Q: What does BEEF-vdW, on RPBE's structures give for the (100) surface plane of inverse perovskite Sc₃AlN?
A: The adsorption energy of O by BEEF-vdW is -3.68 eV.